{"formula": "Sr2PtCuP2", "sg": "P-6m2", "xc": "DFT (r2SCAN)", "remark": "metallic, and in good metals electrons carry most of the heat", "bulk-to-shear modulus ratio": 1.82, "longitudinal wave speed cL [km s⁻¹]": 4.72, "transverse speed of sound [km s⁻¹]": 2.66, "vm [km s⁻¹]": 2.96, "Debye temperature [K]": 317, "κL,min [W/mK]": 0.73}